First-principles data

ordered Sn0.5Ge0.25Si0.25O2 (No. 10), neutral Sn vacancy, 48-atom cell
functional: PBEsol
remark: doubtful: the moment doesn't fit the electron count, so bands are partly filled on this k-mesh
computed width of the largest electronic gap close to EF: 1.488 eV
computed highest occupied to lowest unoccupied eigenvalue gap: 0.000 eV

Cd3Mg3Se4S2 (No. 8)
functional: PBE
formation energy: -0.96 eV/atom

(010)-oriented Al2InAs3 surface (No. 44), 18.7 Å film
functional: RPBE+D3
E_vac − E_VBM: 4.90 eV

(100)-oriented ordered TlAl0.5In0.5Se2 surface (No. 121), 8.0 Å film
functional: rev-vdW-DF2
remark: doubtful: it includes the strain energy of another functional's geometry
specific surface energy: 0.30 J m⁻²

VCrO3 (No. 161), Mn dopant on a vanadium site, 1 in 8
functional: r2SCAN
length of lattice vector a: 4.969 Å
c-axis length: 13.77 Å
⟨dNN⟩ (dopant site, 6-fold coordination): 2.077 Å
atomic volume change ΔΩ/Ω0: 0.154 %

Nb2S5 (No. 59), 2D sheet, 1 layer
functional: rVV10
E_vac − E_VBM: 6.66 eV

cubic strontium difluoride (No. 225), Ag dopant on a Sr site, 1 in 8
functional: r2SCAN
computed width of the largest electronic gap close to EF: 4.865 eV
computed highest occupied to lowest unoccupied eigenvalue gap: 0.984 eV

TaTiSi4 (No. 38), neutral Ta on the Ti site, 30-atom cell, from the pure elements
functional: r2SCAN+rVV10
remark: doubtful: it includes the strain energy of another functional's geometry
E_form: 1.00 eV

(10-10)-oriented LiGaGe-type lithium zinc antimonide surface, 15.5 Å film
functional: SCAN
computed E_gap: 0.40 eV

InBiSb2Te6 (No. 8)
functional: PBE+D3(BJ)
remark: doubtful
DOS near EF (about ±0.2 eV): 0.070 states/eV per atom

A15 triniobium germanide, neutral Ge vacancy, 32-atom cell
functional: PBE
mean radial displacement of the defect's first coordination shell (positive outward): 0.025 Å
maximum host-atom displacement: 0.027 Å

ordered Sn0.25Ge0.75S2 (No. 121)
functional: PBE+D3(BJ)
mean atomic volume: 22.9 Å3/atom

FeCdMg6O8 (No. 123), neutral Fe on the Mg site (site 3 of 3), 32-atom cell, from the pure elements
functional: PBEsol
remark: doubtful: it includes the strain energy of another functional's geometry
E_form: 3.56 eV

ordered Hf0.5Ti0.5Ge0.5Si1.5 (No. 5)
functional: r2SCAN
DOS near EF (about ±0.4 eV): 0.317 states/eV per atom

NiCu2Al (P2/m), Au substituting for Cu (next to 2 Al, 6 Cu and 4 Ni), under +3.6% of biaxial strain in the (010) plane (on the ordered crystal's own axes), 6.25% Au
functional: PBEsol
DOS near EF (about ±0.4 eV): 0.451 states/eV per atom

AlCaSi, (11-20) surface slab, about 10 Å thick (on the ordered crystal's own axes), with Ba for the outermost Ca
functional: r2SCAN
DOS near EF (about ±0.2 eV): 0.384 states/eV per atom

Cs3SbAsI9 (No. 156), neutral Cs vacancy (site 2 of 3), 28-atom cell
functional: PBE+D3(BJ)
remark: doubtful
total spin moment ms of the cell: 0.000 μB
maximum local spin moment: 0.000 μB

Al2CuTi (No. 123)
functional: PET-MAD-S 1.6 (machine-learned potential)
remark: without LO-TO splitting
highest-frequency Γ mode without LO–TO splitting: 296 cm⁻¹

Ti2CaPbO6 (No. 25), F dopant on an O site (site 2 of 4), 16.7% F
functional: PBEsol
remark: doubtful
atomic volume change ΔΩ/Ω0: -2.983 %

(11-20)-oriented MoTiN2 surface (No. 187), 5.7 Å film
functional: LDA
computed E_gap: 0.00 eV

rutile hafnium(IV) oxide (No. 136)
functional: TPSS
remark: doubtful: it includes the strain energy of another functional's geometry
formation energy: -3.57 eV/atom
experiment: HfO2 (phase not stated): formation enthalpy -271.5 kcal/mol (298 K)

alpha-cristobalite GeO2 (P41212), (001) surface, 5.5 Å film
functional: HSE06@PBE
electron affinity χ: 5.79 eV

TiWO4 (No. 113), neutral Ti on the W site, 24-atom cell
functional: PBEsol
mean radial displacement of the defect's first coordination shell (positive outward): 0.014 Å
maximum host-atom displacement: 0.122 Å

ordered YbSe0.5S0.5 (No. 123)
functional: PW91
computed E_gap: 0.00 eV